Simulation summary

Compound; Case; Theory; Remark; Result
a-Al₂O₃; reaction Al-O + H2 → Al-H + H-O of one molecule with one Al-O bond, at one 1.72 Å bond picked for a low transition state, with the attacked Al bonded to 4 O, and the leaving O to 3 Al at angles of 127° and 148° to the bond, before the molecule comes; r2SCAN+rVV10; a learned potential made the glass; "Bader charge of the attacked Al 2.48 e; Bader charge of the leaving O -1.66 e"
a-Zr₂Al₂O₇; reaction Al-O + NH3 → Al-NH2 + H-O of one molecule with one Al-O bond, at one 1.79 Å bond picked for a low product, with the attacked Al bonded to 4 O, and the leaving O to 2 Al and 1 Zr at angles of 112° and 135° to the bond, with the molecule beside it, before it reacts; r2SCAN+rVV10; "a learned potential made the glass; other bonds change too"; "Bader charge of the attacked Al 2.48 e; Bader charge of the leaving O -1.57 e; Bader charge of the molecule's N -1.49 e; Bader charge of the transferred H 0.48 e"
a-Al₂SiO₅; reaction Al-O + H2O → Al-OH + H-O of one molecule with one Al-O bond, at one 1.87 Å bond picked as typical, with the attacked Al bonded to 5 O, and the leaving O to 4 Al at angles of 84°, 123° and 138° to the bond, with the molecule beside it, before it reacts; r2SCAN+rVV10; "a learned potential made the glass; other bonds change too"; "Bader charge of the attacked Al 2.50 e; Bader charge of the leaving O -1.68 e; Bader charge of the molecule's O -1.38 e; Bader charge of the transferred H 0.64 e"
a-HfAl₂O₅; reaction Al-O + NH3 → Al-NH2 + H-O of one molecule with one Al-O bond, at one 1.8 Å bond picked for a low transition state, with the attacked Al bonded to 4 O, and the leaving O to 3 Al at angles of 120° and 131° to the bond, at the transition state; r2SCAN+rVV10; "a learned potential made the glass; other bonds change too"; "Bader charge of the attacked Al 2.49 e; Bader charge of the leaving O -1.56 e; Bader charge of the molecule's N -1.52 e; Bader charge of the transferred H 0.56 e"
a-Al₃O₃N; reaction Al-O + H2O → Al-OH + H-O of one molecule with one Al-O bond, at one 1.79 Å bond picked as typical, with the attacked Al bonded to 2 O and 2 N, and the leaving O to 3 Al at angles of 89° and 131° to the bond, before the molecule comes; r2SCAN+rVV10; a learned potential made the glass; "Bader charge of the attacked Al 2.46 e; Bader charge of the leaving O -1.67 e"
a-AlN; reaction Al-N + HF → Al-F + H-N of one molecule with one Al-N bond, at one 2.09 Å bond picked for a low transition state, with the attacked Al bonded to 4 N, and the leaving N to 4 Al at angles of 107°, 107° and 130° to the bond, before the molecule comes; r2SCAN+rVV10; a learned potential made the glass; "Bader charge of the attacked Al 2.39 e; Bader charge of the leaving N -2.40 e"